* Mn2CoSb2 [Ibam]: r²SCAN crystallographic density Dx 7.12 g cm⁻³, energy relative to competing phases 71 meV atom⁻¹, cohesive energy Ec 3.39 eV atom⁻¹, electronic DOS g(EF) 0.41 per eV per atom
* NiPtAl3 [P3m1]: r²SCAN crystallographic density Dx 7.52 g cm⁻³, energy relative to competing phases 13 meV atom⁻¹, cohesive energy Ec 5.07 eV atom⁻¹, electronic DOS g(EF) 0.19 per eV per atom
* CoMoTeO6 [P21212]: r²SCAN+rVV10 crystallographic density Dx 5.40 g cm⁻³, energy relative to competing phases 34 meV atom⁻¹, cohesive energy Ec 4.99 eV atom⁻¹
* MgNa2GeS4 [Pc, No. 7]: r²SCAN crystallographic density Dx 2.30 g cm⁻³, energy relative to competing phases 23 meV atom⁻¹, cohesive energy Ec 3.59 eV atom⁻¹